Computed values

r²SCAN run on Al2GeO4 in Ama2 finished: electron DOS effective mass = 1.1 m_0, effective DOS N_c (T = 300 K) = 2.7e+19 cm^-3, energy distance from the lowest conduction band to the next = 0.67 eV, hole effective mass = 3.5 m_0, hole DOS mass m_dh = 5.5 m_0, valence-band effective DOS at 300 K = 3.3e+20 cm^-3